crystal & space group & case & theory & density of states within about 0.4 eV of the Fermi energy [states/eV per atom] \\
\hline
IrRh₂Pt₁₂ & I4/m & under 5 GPa & vdW-DF3-opt2 & 1.516 \\
TaSn₃SSe₇ & P3m1 & - & LDA & 0.225 \\